| Crystal | Space group | Method | Bulk modulus [GPa] |
|---|---|---|---|
| tetragonal Al<sub>9</sub>Pd<sub>2</sub>Sr | I4<sub>1</sub>/amd | r2SCAN | 92 |